Computed values

r2SCAN gives an O atom (bonded to 1 In, 1 Ga and 1 Zn; 2.92 Å from the defect) at an O vacancy holding one H (charge +1; as H on metal; the missing O was bonded to 1 In, 2 Ga and 1 Zn; nearest metals Ga at 1.7 Å, In at 2.5 Å, Ga at 2.6 Å, Zn at 2.7 Å and Ga at 3.4 Å) in a-InGaZnO4 at a low density of 5.53 g/cm³ (remark: such values missed their lab check; a learned potential made the glass; the sign means little, as η is near 1) a nuclear quadrupole coupling constant C_Q of ¹⁷O of 4.36 MHz and an electric field gradient asymmetry parameter of 0.98.